Task: estimate the G0W0@ωB97X-D3(BJ)//ωB97X-D3(BJ) result for gaseous Co(SiCl3)(CO)4 (name: tetracarbonyl(trichlorosilyl)cobalt) (remark: not checked against measurements).
Answer: BE of occupied level 1 (levels counted from the highest, degeneracies grouped) 9.1 eV, BE of occupied level 2 (levels counted from the highest, degeneracies grouped) 10.3 eV, BE of occupied level 3 (levels counted from the highest, degeneracies grouped) 11.0 eV, BE of occupied level 4 (levels counted from the highest, degeneracies grouped) 11.2 eV, BE of occupied level 5 (levels counted from the highest, degeneracies grouped) 11.6 eV and BE of occupied level 6 (levels counted from the highest, degeneracies grouped) 12.6 eV

Task: estimate the DFT (r2SCAN) result for the V_Si–S_Si pair in 4H-silicon carbide (P63mc) (in the lowest form on its migration path) (remark: a rival form or path lies close; the supercell may bias an open shell's anisotropy; not checked against measurements).
Answer: lowest diagonal component of the elastic dipole tensor in its principal axes, for charge state +1 and a Fermi level at the valence band edge (positive if it swells the crystal) -30.9 eV, intermediate principal value of the elastic dipole tensor (positive = expansive) for charge state +1, Fermi level at the VBM -7.3 eV and maximum principal elastic dipole, charge +1, EF − E_VBM = 0 (positive for expansion) 0.9 eV

Task: estimate the RPBE + defect scattering theory result for an added Cl atom in orthorhombic palladium monosilicide (Pnma) (having taken the site of one Si, which it pushed off) (remark: not checked against measurements; less reliable, as a host atom has left its site).
Answer: isotropic average of the dilute-limit defect resistivity per at.% 52.4 μΩ cm per at.%

Q: What does r2SCAN ΔSCF on r2SCAN+rVV10 geometries give for a C atom (in C2H6N; bonded to 3 H and N; one of 2 alike) of the adsorbed product of the step SiMe3(NMe2) → SiMe3* + NMe2* on clean (0001) surface of rhenium (coverage 0.95 per nm²) (remark: not checked against measurements; the product may have lower forms)?
A: The core-level C 1s binding-energy shift (relative to C bonded to 3 H and N in gaseous SiMe3(NMe2), after adding the adsorbate-free surface's work function) is -0.88 eV, the initial-state C 1s CLS (ref.: C bonded to 3 H and N in gas-phase DMATMS, work function Φ of the adsorbate-free surface added) is 1.77 eV and the C 1s binding energy shift due to final-state screening (reference: carbon attached to 3 H and one N in an isolated SiMe3(NMe2) molecule, after addition of the work function of the surface without adsorbate) is -2.65 eV.

Q: What does HSE06-D3(BJ)//r2SCAN+rVV10 give for the reaction O-AlCl2* + N2H4 → O-AlCl(NHNH2)* + HCl (co-reactant's ligand exchange; following O-H* + AlCl3 → O-AlCl2* + HCl; the grafted Al is bonded to one O and one OH of the surface) on α-cristobalite SiO2(101) surface with 4.9 single silanol groups/nm² (1.63 nm² cell) (remark: not checked against measurements; includes a rearrangement of the surface)?
A: The reactant Ead (negative for exothermic adsorption) is -1.26 eV.

Task: estimate the rev-vdW-DF2 result for CHC* → CH* + C* on N/Ir(111) (N precoverage = 5.8 nm⁻²) (1.03 nm² cell) (remark: this method missed its lab check on clean surfaces' barriers; the layer rearranges into a higher form than its reference, and a lower one may exist).
Answer: activation barrier relative to the adsorbed reactant 1.32 eV

Task: estimate the DFT (r2SCAN) result for diffusion of interstitial sodium in tetragonal ditungsten nitride (I41/amd).
Answer: sodium Bader net charge in the minimum-energy state 0.71 e, μ(Na) in the lowest-energy state 0 Bohr magnetons, defect-induced volume change upon relaxation, lowest-energy state 19.0 Å3, nearest sodium-tungsten separation in the lowest-energy state 2.20 Å and nearest sodium-nitrogen separation in the lowest-energy state 2.20 Å

Task: estimate the LAK on r2SCAN geometries result for ZnO (P63mc) at a doping level of 1.2×10²¹ cm⁻³ (2.78% substitution of Zn by P) (periodic array of neutral dopants, at the undoped r2SCAN lattice, site symmetry m, no spin-orbit coupling) (remark: not checked against measurements).
Answer: calculated host Eg without dopants 1.465 eV

Task: estimate the DFT (r2SCAN) result for an O atom (bonded to 1 In and 3 Zn; 3.53 Å from the defect) at an O vacancy holding one H (charge -1; as H on metal; the missing O was bonded to 1 In and 2 Zn; nearest metals Zn at 1.6 Å, Zn at 1.8 Å, In at 1.8 Å, In at 2.8 Å and Zn at 2.8 Å) in amorphous In-Ga-Zn oxide (In:Ga:Zn = 1:1:4) (remark: not checked against measurements; a learned potential made the glass; metals trap two of the electrons, and in HSE06 such forms are almost never as stable as charge +1; without the cell's charged background, about 0.2 eV higher per unit of positive charge; with the core hole its sign may differ).
Answer: initial-state O 1s core-level binding energy shift relative to the O average in the defect-free film -0.12 eV and change in the atom's initial-state O 1s binding energy on introducing the defect -0.04 eV

Task: estimate the r2SCAN molecular dynamics result for the recoil ejection of Sr from the surface of bare tetragonal SrTiO3(001), TiO2-ended (kick along the outward normal to the Sr atom, which has 12 Sr-O bonds to the surface and lies 1.85 Å below the highest atom, 1.21 nm² cell at 0 K) (remark: not checked against measurements; it probably has to squeeze past another atom; from the kinematics of one elastic head-on hit from behind, so not a sputtering threshold).
Answer: He ion energy at which the maximum energy transfer equals the threshold recoil energy 127 eV, Ne ion energy at which the maximum energy transfer equals the threshold recoil energy 34.9 eV, Ar ion energy at which the maximum energy transfer equals the threshold recoil energy 24.7 eV, Kr ion energy at which the maximum energy transfer equals the threshold recoil energy 21.2 eV, Xe ion energy at which the maximum energy transfer equals the threshold recoil energy 22.1 eV and threshold incident electron energy Eth for knock-on ejection 551 keV

Q: What does TASK on r2SCAN geometries give for rhombohedral (R3m) InGaZnO4 in which 1.56% of the O is replaced by Br ([Br] = 7.7×10²⁰ cm⁻³) (crystal with Ga and Zn in separate layers, periodic array of neutral dopants, site beside 1 Ga and 3 Zn, at the undoped r2SCAN lattice, no spin-orbit coupling) (remark: not checked against measurements)?
A: The free-electron-to-donor ratio n/ND is 1.

Task: estimate the rev-vdW-DF2 result for C2H4* → CH2CH* + H* on Hf/N-terminated HfN(100).
Answer: stretched C-H bond length in the TS geometry (bond breaking) 1.76 Å, TS imaginary mode frequency with a frozen slab (absolute value) 621 1/cm, net atomic Bader charges summed over the adsorbate in the transition state -1.05 e and zero-point energy correction to the forward activation energy -0.12 eV